When a Zn monovacancy (V(Zn)) in ZnP4 (P41212) (under the most favorable growth conditions for the defect) is calculated with r²SCAN with HSE06 band edges (remark: further charges may be stable), the energy of defect formation with the Fermi level at the gap centre is 0.54 eV.
We ran r²SCAN with HSE06 band edges on a Li-on-Mg substitution (Li(Mg)) in MgGeO3 ilmenite (under the most favorable growth conditions for the defect) (remark: further charges may be stable) and found that its energy of defect formation with the Fermi level at the gap centre is 0.30 eV.
We ran r²SCAN with HSE06 band edges on an O-on-N substitution (O(N)) in beta-Si3N4 (defect on 2c at 1/3, 2/3, 0.25, in the growth limit where it forms most readily) and found that its energy of defect formation with the Fermi level at the gap centre is 1.37 eV.
We ran r²SCAN+rVV10 with HSE06 band edges on a Gd-on-Li substitution (Gd(Li)) in Cs2LiScCl6 (R-3m) (under the most favorable growth conditions for the defect) (remark: further charges may be stable) and found that its energy of defect formation with the Fermi level at the gap centre is -2.36 eV.
When a Li-on-Hg substitution (Li(Hg)) in MgHgSn2P4 (I-4) (under the most favorable growth conditions for the defect) is calculated with r²SCAN+rVV10 with HSE06 band edges, the energy of defect formation with the Fermi level at the gap centre is 0.34 eV.
We ran r²SCAN with HSE06 band edges on a Ga-on-Sn substitution (Ga(Sn)) in alpha-PbO2-type SnO2 (Pbcn) (under the most favorable growth conditions for the defect) (remark: further charges may be stable) and found that its energy of defect formation with the Fermi level at the gap centre is 1.86 eV.
We ran r²SCAN+rVV10 with HSE06 band edges on Al on Sn's site in Cs2Sn(NH2)6 (P-3) (in equilibrium with the phases into which the crystal would decompose) and found that its energy of defect formation with the Fermi level at the gap centre is 1.84 eV.
When a F-on-O substitution (F(O)) in RbBaScSi3O9 (P21/c) (lattice site 4e (0.1, 0.71, 0.0), growth environment where the defect forms most readily) is calculated with r²SCAN with HSE06 band edges, the energy of defect formation with the Fermi level at the gap centre is -0.09 eV.
We ran r²SCAN+rVV10 with HSE06 band edges on an Ag monovacancy (V(Ag)) in C6H6AgNO3S (P21/c) (reservoirs: phases into which the host would decompose) (remark: further charges may be stable) and found that its energy of defect formation with the Fermi level at the gap centre is -0.27 eV.
When a Ho-on-Ba substitution (Ho(Ba)) in Ba(PF6)F (P-1) (under the most favorable growth conditions for the defect) is calculated with r²SCAN with HSE06 band edges, the energy of defect formation with the Fermi level at the gap centre is 1.29 eV.
We ran r²SCAN with HSE06 band edges on a Be monovacancy (V(Be)) in antifluorite Be2C (under the most favorable growth conditions for the defect) and found that its energy of defect formation with the Fermi level at the gap centre is 0.80 eV.
We ran r²SCAN+rVV10 with HSE06 band edges on interstitial H in Ca4As3 (Pbam) (in the growth that favours it most) and found that its energy of defect formation with the Fermi level at the gap centre is 1.04 eV.
When a Si-on-N substitution (Si(N)) in beta-SrCN2 (under the most favorable growth conditions for the defect) is calculated with r²SCAN with HSE06 band edges (remark: further charges may be stable), the energy of defect formation with the Fermi level at the gap centre is 4.75 eV.
We ran r²SCAN+rVV10 with HSE06 band edges on an Al-on-Mg substitution (Al(Mg)) in SrMg2As2 (P-3m1) (under the most favorable growth conditions for the defect) (remark: further charges may be stable) and found that its energy of defect formation with the Fermi level at the gap centre is -0.03 eV.
We ran r²SCAN+rVV10 with HSE06 band edges on Mg on Cu's site in CuAlSnSe4 (I-4) (in the growth that favours it most) and found that its energy of defect formation with the Fermi level at the gap centre is 0.46 eV.
We ran r²SCAN with HSE06 band edges on a Ga monovacancy (V(Ga)) in CdGaAsS (R3m) (under the most favorable growth conditions for the defect) and found that its energy of defect formation with the Fermi level at the gap centre is 3.26 eV.